triclinic Sc₆Ge₂PS₃ (P-1, triclinic), point defect Se_{S} (site 1 of 2), 1 of 9 replaced by DFT-HSE06 (remark: doubtful: it includes the strain energy of another functional's geometry) => energy of substitution 0.42 eV
monoclinic indium digermanate, point defect Pt_{In}, 1 of 6 replaced by DFT-PBEsol => energy of substitution 4.53 eV
tetragonal ordered Si₀.₅Ge₀.₁Sn₀.₄ (I-4m2, tetragonal), point defect P_{Si} (site 3 of 3), 1 of 15 replaced by DFT-r2SCAN => energy of substitution 0.29 eV
rhombohedral MgPbF₆ (R-3, rhombohedral), point defect In_{Pb}, 1 of 4 replaced by DFT-PBEsol => energy of substitution 0.75 eV
Sc2H2ClBr3 (P3m1), S substituting for Br (site 3 of 3), 1 in 12 by MACE-MPA-0+D3(BJ) (machine-learned potential) => energy of substitution 0.96 eV
Y6PtIn2 (P-62m), Hf substituting for Y (14-fold site), 1 in 18 by DFT-HSE06 => energy of substitution 0.51 eV
trigonal Hf₂VCN₂ (P3m1, trigonal), point defect Ta_{Hf} (next to 6 N), 1 of 8 replaced by BEEF-vdW (remark: doubtful: it includes the strain energy of another functional's geometry) => energy of substitution 1.76 eV
tetragonal TiPd₆In (P4/mmm, tetragonal), point defect Mn_{Ti}, 1 of 4 replaced by DFT-r2SCAN => energy of substitution 1.56 eV
triclinic Sr₂ZnAsBi (P-1, triclinic), point defect Lu_{Sr} (3-fold site), 1 of 12 replaced by r²SCAN+SOC (remark: doubtful: it includes the strain energy of another functional's geometry) => energy of substitution 0.92 eV
cubic Fe₃Ge (Fm-3m, cubic), point defect Ni_{Fe} (next to 4 Fe and 4 Ge), 1 of 24 replaced by rVV10 (remark: doubtful: it includes the strain energy of another functional's geometry) => energy of substitution -0.17 eV
rhombohedral Pd₄In₃ (R-3, rhombohedral), point defect Pb_{In}, 1 of 12 replaced by DFT-PBEsol (remark: doubtful) => energy of substitution 0.85 eV
chromium aluminium carbide MAX phase (P6₃/mmc, hexagonal), point defect Pd_{Cr}, 1 of 16 replaced by DFT-r2SCAN (remark: doubtful: the cells may be in different spin or electronic states, so their differences needn't come from the stated change) => energy of substitution -0.47 eV
orthorhombic Mg₂Zn₅O₇ (Imm2, orthorhombic), point defect Al_{Zn} (site 1 of 3), 1 of 10 replaced by r²SCAN+D3(BJ) (remark: doubtful) => energy of substitution -2.56 eV
monoclinic Sc₄AsS₂ (P2₁/m, monoclinic), point defect Ge_{As}, 1 of 4 replaced by DFT (LDA) (remark: doubtful: it includes the strain energy of another functional's geometry) => energy of substitution 1.00 eV
Y2CoS2Te2O14 (P-1), La substituting for Y, 1 in 4 by DFT-r2SCAN => energy of substitution 0.12 eV
rutile germanium(IV) oxide, point defect Rh_{Ge}, 1 of 8 replaced by DFT-PBEsol => energy of substitution 3.12 eV
CV2 (P-3m1), Ge substituting for C, 1 in 9 by DFT-PBEsol => energy of substitution 4.55 eV
cubic TiPtCu₄ (F-43m, cubic), point defect Hf_{Ti}, 1 of 4 replaced by DFT-PBEsol => energy of substitution -0.71 eV
cubic CrIr₃ (Pm-3m, cubic), point defect Ru_{Cr}, 1 of 8 replaced by DFT (LDA) (remark: doubtful: it includes the strain energy of another functional's geometry) => energy of substitution 0.86 eV
triclinic Ga₈Te₃Se₄S (P1, triclinic), point defect P_{Se} (site 3 of 4), 1 of 8 replaced by DFT (LDA) (remark: doubtful: it includes the strain energy of another functional's geometry) => energy of substitution 1.19 eV
monoclinic VPO₄F (C2/c, monoclinic), point defect Fe_{V}, 1 of 4 replaced by DFT-r2SCAN (remark: doubtful: it includes the strain energy of another functional's geometry) => energy of substitution 3.68 eV
Tl3BO3 (P63/m), Ga substituting for B, 1 in 4 by DFT-r2SCAN => energy of substitution 2.75 eV
orthorhombic tricopper silicide (Pmmn, orthorhombic), point defect Ni_{Cu} (site 1 of 2), 1 of 24 replaced by PET-OMat-S (machine-learned potential) => energy of substitution -0.53 eV
BaSi2 (P6/mmm), Cs substituting for Ba, 1 in 12 by DFT-r2SCAN => energy of substitution 1.91 eV